First-principles data

formula; system; functional; remark; ¹⁷O quadrupole coupling C_Q (eQV_zz/h) [MHz]; electric-field-gradient (EFG) asymmetry η
reduced-density amorphous InGaZnO₄ (ρ = 5.53 g cm⁻³); "O atom (neighbours Ga at 1.89 Å (which has 5 O), Zn at 1.94 Å (4 O), Zn at 1.95 Å (4 O); 2.92 Å from the defect) at interstitial H (charge -1; as H on metal; nearest metals Zn at 1.6 Å, Zn at 1.7 Å, In at 2.3 Å, Ga at 3.3 Å and Zn at 3.5 Å)"; LAK on r²SCAN geometries; "such values missed their lab check; a learned potential made the glass; usually not the lowest form at this charge; the sign means little, as η is near 1"; -4.68; 0.92